Simulation summary

InSc2S [R-3m], temperature: 300 by self-consistent phonons (a learned potential corrected by r2SCAN, on DFT's structure as the potential relaxed it when warm) → static ω_min in the supercell (SCPH, r2SCAN-corrected ML potential, T = 300 K) 36 cm^-1, static-limit frequency of the lowest-lying mode that doubles the unit cell, from SCPH at 300 K with a machine-learned potential corrected to the r2SCAN level 39 cm^-1, lowest static optical phonon frequency at Γ (SCPH, r²SCAN-corrected potential, 300 K) 102 cm^-1, anharmonicity score σ^A with quantum zero-point fluctuations at 300 K from SCPH using an r2SCAN-corrected machine-learned potential 0.20, SCPH atomic volume at 300 K using an r2SCAN-corrected potential 21.11 Å3/atom, vibrational free energy at 300 K from SCPH with an r2SCAN-corrected potential -12.8 meV per atom